compound, symmetry, system, functional, remark, result
initially unpassivated palladium (111) surface with chlorine adsorbed to an areal density of 1.3 atoms/nm², -, "reaction HCl(g) → Cl(surface) + 1/2 H2(g), 0.79 nm² cell", r2SCAN+rVV10, this method missed its lab check; its electronic state is in doubt; r2SCAN+rVV10's magnetism here may be an artefact, mean reaction energy between zero coverage and this coverage -1.16 eV
the gas-phase reaction HfCpCl3 + Si(OH)(NH2)3 → Hf(OSi(NH2)3)CpCl2 + HCl, -, second reactant: a molecular model of a silanol on nitride; surface modeled: silicon nitride, ωB97X-D3(BJ), "the new group bends back onto the metal, which a surface may not allow", interatomic distance R(Hf-O) of the newly created bond in the first product 2.00 Å; Mayer bond order of the first product's new hafnium–oxygen bond 0.95; first product's Hirshfeld charge on hafnium 0.60 e
O-site N near the a-Al2O3/a-InGaZnO4 interface, -, 2.7 Å into the amorphous Al2O3 from interface 1, DFT (r2SCAN), one site in one model; one charge is only metastable; includes a wider rearrangement of the stack; an unsure charge correction; its depth differs with its charge; the same calculation in HSE06 missed its lab check, (+4/+3) charge transition level above the a-InGaZnO4 VBM 1.63 eV
amorphous InZnO_x (In/Zn = 1/2), -, "O atom (bonded to 1 In and 3 Zn; 3.93 Å from the defect) at an O vacancy holding two H (charge +2; as one H on metal and a hydroxyl; the missing O was bonded to 1 In and 3 Zn; nearest metals Zn at 1.9 Å, Zn at 2.0 Å, In at 2.2 Å, Zn at 2.2 Å and Zn at 2.8 Å)", HSE06 on r2SCAN geometries, such values missed their lab check; a learned potential made the glass, nuclear quadrupole coupling constant C_Q of ¹⁷O 2.44 MHz
"first transition structure for hydrolytic scission of the Si-O bond of SiH2(GeH3)-OH, a molecular model of SiGe, in water", -, "3 further explicit waters, in pure water, associative path; at this point: Si-O forms and 2 H transfers", B3LYP-D4/C-PCM, -, length of the Si–O bond to the leaving group 1.832 Å; absolute value of the imaginary frequency 383 1/cm; internuclear distance of the nascent Si–O bond 1.863 Å; forming bond–leaving group bond angle 169 °
reaction Ni(CH2CHCH2)(Cp)* → Ni(CH2CCH2)(Cp)* + H* on Si-terminated NiSi2(111) precovered with 5.2 I per nm², -, 1.15 nm² cell, harmonic transition-state theory on r2SCAN+rVV10//rev-vdW-DF2, "the same calculation in rev-vdW-DF2 missed its lab check on clean surfaces' barriers; any barrier to entering the layer is left out; may be too fast, as any rise to the separated fragments isn't counted", "log10 of the reactive uptake coefficient at 300 °C, excluding site blocking by the layer -2.9"
m-zirconia, -, "Al_Zr-Ta_Zr, charge -1, spin 1/2, about C1 symmetry, nucleus: O with 3 Zr at 2.14 to 2.26 Å and 1 Ta at 2.21 Å, 2.21 Å from the atom with the most spin", r2SCAN on HSE06 geometries, -, oxygen-17 quadrupole coupling constant (QCC) -1.48 MHz; local spin population from Voronoi analysis 0.033 electrons
"In-Ga-Zn oxide (amorphous, 4:1:1 metal atomic ratio)", -, "Ga atom (bonded to 4 O at 1.80 to 1.96 Å), defect-free, quenched sample 6", HSE06 on r2SCAN geometries, such values missed their lab check; a learned potential made the glass, quadrupole interaction constant C_Q of the ⁷¹Ga nucleus 28.4 MHz
F interstitial in amorphous In-Ga-Zn-O (In:Ga:Zn = 3:1:1), -, "at a site where it rests at charge -1 as a fluoride ion, with F bonded to In at 2.20 Å, In at 2.25 Å, Zn at 2.26 Å, Fermi level at the conduction band minimum, against ½F2", HSE06 (relaxed in HSE06), a learned potential made the glass; not checked against measurements; one site in one model, E_f (q = -1) -2.66 eV
"InGaZnO4 (amorphous, surface OH: 6.9 nm⁻²)", -, "band of the bend of OH bonded to Ga and In (the higher in wavenumber of 2 such; one mode per cell) at the reacting site before the step O-ZrCl3* + H2O → O-ZrCl2(OH)* + HCl (earlier: ZrCl4 binds at O-H and loses Cl as HCl), 1.2 nm² cell", DFT (PBEsol), "not checked against measurements; one small patch, and a learned potential made the glass; other bonds also changed, which the equation doesn't show", I_IR per cell (E ⊥ surface) 14 km/mol
silicon carbide, "P63mc, no. 186", "substitutional Be on the Si site at the Si-core 90° Shockley partial in the basal plane, 4H polytype, Burgers vector 1/3⟨1-100⟩, line along ⟨11-20⟩, glide plane (0001), core structure: glide set, with the double-period reconstruction, one defect per 12.3 Å of line", HSE06 on r2SCAN geometries, the same calculation in r2SCAN missed its lab check in Si, "binding energy to the dislocation (positive = attractive) for a mid-gap Fermi level, charge state 0 at the core and -2 in the bulk 2.12 eV; defect–dislocation binding energy for q = 0, positive for attraction 3.88 eV; defect–dislocation binding energy for q = -1, positive for attraction 1.89 eV; defect–dislocation binding energy for q = -2, positive for attraction 0.31 eV"
"reaction GeH(OH)2-GeH3 + NH2O⁻ (Ge-Ge cleavage, aqueous, Ge cluster model)", -, "3 further explicit waters, etchant at 1 mol/L, associative path", ωB97M-V/C-PCM//B3LYP-D4, this method missed its lab check; the change with temperature is unreliable; ωB97M-V's barriers for Ge and SiGe are far above those from measured etch rates, log10(k_Eyring/s⁻¹) per bond at 80 °C with 1 mol/L etchant 3.6